DFT results

Formula  Case  Method  Theoretical largest eigenvalue gap in the neighborhood of the Fermi level [eV]  Theoretical HOMO-LUMO energy gap ΔE_HL [eV]
WSeTe  neutral vacancy on the Te sublattice in a sheet, 36-atom cell  DFT-PBE  1.104  1.104